First-principles data

non-crystalline In–Ga–Zn oxide with [In]:[Ga]:[Zn] = 3:1:2, O atom (bonded to 2 In and 2 Zn; 3.06 Å from the defect) at an O vacancy holding one H (charge +1; as H on metal; the missing O was bonded to 3 In and 1 Ga; nearest metals In at 2.0 Å, In at 2.2 Å, In at 2.3 Å, Ga at 2.8 Å and Zn at 3.2 Å)
functional: LAK on r2SCAN geometries
remark: such values missed their lab check; a learned potential made the glass
oxygen-17 quadrupolar coupling C_Q: 1.49 MHz

zinc blende AlN with Ca on 8.33% of the cation sites and Ti on 8.33% of the cation sites, stress-free, one quasi-random Al40Ca4Ti4N48 cell
functional: DFT (r2SCAN)
remark: not checked against measurements
unit-cell parameter a: 4.458 Å

gaseous AsH
functional: PBE0-D3(BJ)
dipole moment: 0.14 D
HOMO energy, E$_{HOMO}$: -6.99 eV
computed E$_{gap}$ (HOMO-LUMO): 4.14 eV
vibrational zero-point energy: 12.9 kJ/mol
S⦵(298 K): 208 J/(mol K)
ω of the strongest IR band (harmonic): 2162 cm^-1

the reaction Ir(CH2CHCH2)3(g) → Ir(s) + 3/2 CH3CHCH2(g) + 3/2 CH2CCH2(g)
functional: ωB97M-V with measured sublimation enthalpies
remark: this method missed its lab check
Δ$_{r}$H(298 K): 0.56 eV

pair of neutral B and In atoms in vacuum, lowest-energy spin-unrestricted solution found
functional: scalar-relativistic LDA
remark: unlike r2SCAN's
net unpaired electron count at an internuclear distance of 0.35 Å: 0.00

Ge in No. 227, ordered Sn-for-Ge substitution (1 per 2 Ge sites), electrically neutral F-43m cell of GeSn, shear loading along [11-2] on (111), fully relaxed apart from the imposed shear
functional: DFT (r2SCAN)
d(Ge–Sn) of the most stretched bond at shear strain γ = 17.5%: 2.695 Å
d(Ge–Sn) of the most stretched bond at shear strain γ = 21%: 2.701 Å
d(Ge–Sn) of the most stretched bond at shear strain γ = 24.5%: 2.705 Å
d(Ge–Sn) of the most stretched bond at shear strain γ = 28%: 2.712 Å
d(Ge–Sn) of the most stretched bond at shear strain γ = 31.5%: 2.720 Å

bare Ru(0001), tricarbonyl(trimethylenemethane)ruthenium adsorbed on a full inhibitor layer of trimethoxy(propyl)silane (bound by Si(nPr)(OMe)3 → SiC6H15O3* + ½ H2; 1.9 per nm²), 1.57 nm² cell
functional: r2SCAN+rVV10
remark: not checked against measurements
adsorption energy of the intact molecule, negative when bound: -0.55 eV

hexagonal ZnO (P63mc) with Sn substituting for 6.25% of the Zn atoms (2.6×10²¹ cm⁻³), ordered array of charge-neutral dopants, undoped r2SCAN cell parameters, dopant point group 3m
functional: DFT (r2SCAN)
remark: not checked against measurements
⟨d$_{NN}$⟩ around Sn: 2.207 Å
smallest first-neighbour distance around tin: 2.133 Å
longest bond length around Sn: 2.428 Å
shift of Sn away from its nominal lattice site: 0.18 Å
avg. NN bond length of the replaced host atom (undoped): 1.973 Å

NH$_{2}$- and NH-covered beta-phase Si$_{3}$N$_{4}$(0001) (6.0 and 6.0 per nm², respectively), Ga atom (in C4H10Ga; bonded to 2 C, and to 2 N of the surface) of the adsorbed product of the step N-H* + GaEt3 → N-GaEt2* + C2H6, surface coverage 0.67 nm⁻²
functional: PBEsol ΔSCF on r2SCAN+rVV10 geometries
remark: its lab check passed, but had no case like this; its calibration, in a metal, may not carry over; the product may have lower forms
Ga 2p3/2 core-level binding energy (CLBE, from the surface's pre-adsorption vacuum level, aligned to one measured peak): 1120.18 eV

TiO$_{2}$ (rutile, P4₂/mnm, clean (110) surface), etch step F2(g) → F (on 1 O) + F (on 1 Ti) (F2 breaking its F-F bond), surface unit cell of 1.15 nm²
functional: rev-vdW-DF2//r2SCAN+rVV10
remark: not checked against measurements; a barrierless path may exist; sensitive to the slab's thickness
E(TS) − E(adsorbed state): 0.01 eV
apparent activation barrier relative to the separated reactants: -0.20 eV
reverse reaction barrier: 2.29 eV
maximum energy climb along the reaction path, from any state to a later one: 0.01 eV

a single Cu adatom at a B step (with a triangular microfacet) of Co(0001)
functional: RPBE
remark: the same calculation in r2SCAN+rVV10 missed its lab check on barriers
upper-terrace diffusion barrier (hopping): 0.051 eV
ledge diffusion barrier, hopping at the foot of the step: 0.290 eV
step-down diffusion barrier via the hopping mechanism, relative to the upper-edge site: 0.449 eV
ESB for a descending hop (descent transition state relative to terrace transition state): 0.394 eV
saddle-point energy for step descent by exchange relative to the terrace-diffusion saddle point: 0.384 eV

pristine NiSi(010) in the Pnma setting with b as the smallest lattice parameter, surface Ni atom (bonded to 3 Si, and to N of the adsorbate; level with the adsorbate-free surface's top heavy atom) beside intact adsorbed NO, surface coverage 0.89 nm⁻²
functional: r2SCAN ΔSCF on r2SCAN+rVV10 geometries
remark: its lab check passed, but had no case like this; the thin slab distorts; the surface is metastable, as it has a lower form; at best metastable, as a reacted form is lower
Ni 2p3/2 BE shift from the substrate signal: -1.05 eV
ΔBE_initial(Ni 2p3/2) vs. substrate peak: -0.83 eV
screening component of the substrate-referenced nickel 2p3/2 binding-energy shift: -0.22 eV